Computed values

Task: estimate the r²SCAN result for a neutral native N interstitial in InGaAl2N4 (P-42m) (64-atom cell, from the pure elements).
Answer: E_form 3.85 eV

Q: What does PET-OMat-S (machine-learned potential) give for the (1 0 0) face of PtNiSi2 (Pmn2_1) (7.0 Å film)?
A: The surface energy σ is 1.50 J/m².

Task: estimate the rigid-ion Morse (force field) result for SnGeSi2O8 (C2).
Answer: volume 19.5 Å³ per atom

Q: What does r²SCAN give for a neutral Si monovacancy in A15 V3Si (32-atom cell) (remark: doubtful: the average over energy may be far from the value at the Fermi level itself, and can even change the other way)?
A: The D(E) averaged from about 0.4 eV below to about 0.4 eV above EF is 1.176 states/eV per atom.